Calculated properties

compound & symmetry & case & functional & remark & phononic thermal conductivity kph at 200 K [W/m-K] & phononic thermal conductivity kph at 400 K [W/m-K] & phononic thermal conductivity kph at 600 K [W/m-K] \\
\hline
4H-SiC & P63mc & Mg on C's site, 4H polytype, quasi-cubic (k) C site, charge +2, 2 unpaired electrons, Mg relaxed off the site, no free-carrier scattering, 1e20 defects/cm³, averaged over directions & r²SCAN + T-matrix and Boltzmann transport & this method missed its lab check on dopants that give free carriers; the defect's scattering is probably a little low; leaves out scattering by the defect's spin or reorientation; may not be converged in the phonon mesh & 256 & 118 & 83.3 \\
monoclinic gallium oxide & - & C_O defect, triply coordinated O position with two Ga neighbors on tetrahedral sites, C shifts off-site during optimization, much like an interstitial next to a vacancy, +4 charged defects at 1×10²⁶ m⁻³, no scattering by free electrons or holes, mean over directions & r²SCAN + T-matrix and Boltzmann transport & this method missed its lab check on dopants that give free carriers; the defect's scattering is probably a little low; rough, as a distortion around the defect is nearly unstable & 12.8 & 7.86 & 5.89 \\
α-alumina & R-3c & Ta_Al defect, q = +2, defect density 1×10²⁰ cm⁻³, without phonon-carrier scattering, orientational average & r²SCAN + T-matrix and Boltzmann transport & this method missed its lab check on dopants that give free carriers; the defect's scattering is probably a little low; may not be converged in the phonon mesh & 38.0 & 19.6 & 13.8 \\
boron nitride (BN) & F-43m & H_N defect, q = +2, n_def = 1 × 10²⁰ cm⁻³, no scattering by free carriers & HSE06 (partly with r²SCAN force constants) + T-matrix and Boltzmann transport & the same calculation in r2SCAN missed its lab check on dopants that give free carriers; the defect's scattering is probably a little low; from a small supercell, whose images affect the defect strongly; rough, as a distortion around the defect is nearly unstable & 667 & 306 & 252 \\